La2AuZnGe2 (space group Pmm2), partner: MgO(001), face: (0 0 1) by a learned potential, on a structure that it relaxed and DFT didn't → Wad on MgO(001) (MLIP energies and relaxed geometry, no DFT relaxation) 0.73 J/m^2, MLIP wetting ratio with MgO(001) (MLIP-relaxed structure, no DFT relaxation) 0.27
Sc2CoCuSn2 (space group P3m1), partner: MgO(001) by a learned potential, on a structure that it relaxed and DFT didn't → Wad on MgO(001) (MLIP energies and relaxed geometry, no DFT relaxation) 0.82 J/m^2, MLIP wetting ratio with MgO(001) (MLIP-relaxed structure, no DFT relaxation) 0.24